DFT results

crystal & case & functional & remark & result \\
\hline
(Al, Nb) co-doped monoclinic HfO$_{2}$ (P21/c) with 3.12% Al and 3.12% Nb on the cation sites & no applied stress, one SQS realization with cell contents Hf$_{30}$AlNbO$_{64}$ & DFT (PBEsol) & not checked against measurements & ΔE vs. Pca2_1 -63.5 meV per formula unit \\
zinc(II) oxide & platinum interstitial (Pt$_\text{i}$) & DD-RSH-CAM & this charge state isn't settled & shortest Pt–O separation, defect charge +4 2.02 angstrom; shortest Pt–O separation, defect charge +2 2.02 angstrom \\